compound & functional & remark & dissociation energy D_0 [eV] \\
\hline
gas-phase dissociation CrO2(OH)(OtBu)⁻ → CrO2(OH)⁻ + OtBu & ωB97M-V//ωB97X-D3(BJ) & not checked against measurements; the double hybrid and the other functionals disagree & 3.05 \\
gas-phase dissociation CoEt(CO)4⁺ → CoEt(CO)3⁺ + CO & ωB97M-V//ωB97X-D3(BJ) & not checked against measurements; far from the other functionals; the double hybrid and the other functionals disagree & 0.43 \\